Simulation summary

Formula & Symmetry & System & Method & Remark & Result \\
\hline
GeTiO3 & Pm-3m & - & AM05 & doubtful & hole eff. mass (directional harmonic avg.) 1.446 m0 \\
ThCr2Si2-type Co₂SmP₂ & - & ε_[001] = +0.8%, uniaxial & PBEsol & - & electronic DOS in a window of about ±0.2 eV centered on the Fermi energy 2.095 states/eV per atom; spin polarization near the Fermi level 79.77 %; largest on-site spin moment 5.310 μ_B; E_strained − E_unstrained 0.357 meV/atom; uniaxial tensile stress (negative in compression) 0.766 GPa \\
Al₅P₂AsSb₂ & #44 & pressurized to 3 GPa & HSE06 & - & longest Sb bond length in the first coordination shell 2.583 angstrom; relative change in volume ΔV/V0 -3.781 % \\
Cu₂CaO₃ & #59 & - & HSE06 & - & V/N 12.4 Å³/atom \\
Cd₂Pb₃S₅ & #12 & - & r2SCAN & - & V/N 24.2 Å³/atom \\
NiNb₇ & #166 & ε_[11-20] = -0.5%, uniaxial & PET-OMat-S (machine-learned potential) & - & E_strained − E_unstrained 0.094 meV/atom; uniaxial tensile stress (negative in compression) -0.359 GPa \\
Ba₄SrCaN₂Bi₂ & #65 & - & PBEsol & - & VRH shear modulus G 30.53 GPa; VRH Young's modulus 74.04 GPa; VRH Poisson's ratio 0.213; vL (polycrystal) 3.695 km s⁻¹; transverse wave speed cT in a polycrystalline solid 2.232 km s⁻¹; Debye temperature ΘD from the average sound velocity 235.3 K \\
Sc2RePt3Si4 & P-4m2 & - & PBEsol & - & mass density 10.01 g cm⁻³; nearest-neighbor distance averaged over all atoms 2.512 angstrom; cell parameter a 4.066 angstrom; lattice parameter c 9.772 angstrom; mean distance d_avg of the 16 nearest atoms from the Sc site 3.141 angstrom \\